First-principles data

r2SCAN meta-GGA gives a (001) film of magnesium zirconium antimonide (MgZrSb) (≈7-Å-thick layer with the outermost Mg substituted by Zn, indices in the ordered crystal's lattice basis) a vacuum work function of 4.3 eV.
TM predicts that a neutral Al vacancy in HfCrRuAl (F-43m) (32-atom cell, from the pure elements) has an E_form of 5.2 eV.
HSE06 hybrid DFT predicts that Re substituting for Sc in 2H-ScCuO2 (P63/mmc) (25% Re) has a theoretical largest E_g near the Fermi energy of 0.621 eV, a theoretical E_LUMO − E_HOMO of 0.000 eV, a total magnetic moment per cell of 2 Bohr magnetons and a maximum site-projected spin moment of 1.901 Bohr magnetons. In the lab, undoped ScCuO2 (phase not stated) shows a band gap of 3.5 eV.
sX-LDA gives monoclinic CuO2F2 (C2/m, #12) a maximum site-projected spin moment of 0.893 Bohr magnetons.
r2SCAN meta-GGA predicts that TiVN (P4/nmm) has a theoretical electronic band gap of 0.0 eV.
r2SCAN meta-GGA gives the I_Te defect (site 1 of 2) in monoclinic Ag2In2SeTe3 (C2, #5) (x_I = 8.33%) a unit-cell parameter a of 14.16 angstrom, a lattice parameter b of 6.465 angstrom, a length of lattice vector c of 6.444 angstrom, a mean dopant–neighbour distance over the 4 closest atoms of 3.064 angstrom and a relative change in mean atomic volume of 1.706 %.
r2SCAN meta-GGA predicts that monoclinic Ti3W5 intermetallic (C2/m, #12) has a density of states within about 0.4 eV of the Fermi energy of 0.909 states/eV per atom.
MVS gives the (100) surface of monoclinic InAl4As3Sb2 (C2, #5) (18.8 Å thick layer) a conduction band minimum below the vacuum level of 4.4 eV.
DFT-LDA gives the (11-20) surface of trigonal CsK2At3 (P-3m1, #164) (10.4 Å thick layer) an E_vac − E_VBM of 5.3 eV.
MS0 gives the (001) surface of orthorhombic PBr5 (phosphorus pentabromide) (Pbcm, #57) (8.4 Å thick layer) a theoretical electronic band gap of 2.3 eV.
MACE-MPA-0 (machine-learned potential) predicts that monoclinic calcium lanthanum nitride (Ca5LaN4) (C2/m, #12) has a formation energy of -0.9 eV per atom.
HSE06 hybrid DFT gives the (110) surface of tetragonal MgRuGa intermetallic (I4mm, #107) (11.2 Å thick layer) a theoretical electronic band gap of 0.0 eV.
MACE-MPA-0 (machine-learned potential) gives the neutral S_Ga defect (next to 1 Ga, 2 S and 1 Se) in a sheet of Ga2SeS (32-atom supercell, referenced to the pure elements) an E_form of 2.6 eV.
PET-MAD-S 1.6 (machine-learned potential) predicts that the (110) surface of monoclinic cesium tin antimonide (CsSnSb) (C2/m, #12) (8.4 Å thick layer) has a specific surface energy of 0.4 J m-2.
HSE06 hybrid DFT predicts that the (010) surface of monoclinic Sc4BBr3Cl2 (C2/m, #12) (3.6 Å thick layer) has an E_vac − E_VBM of 3.4 eV.
SCAN+rVV10 predicts that the Ge_Ga defect (site 2 of 5) in monoclinic In3Ga5P7As (Cm, #8) (site fraction 1/10) (remark: doubtful: the moment doesn't fit the electron count, so bands are partly filled on this k-mesh) has a total magnetic moment per cell of 0.575 Bohr magnetons and a maximum site-projected spin moment of 0.079 Bohr magnetons.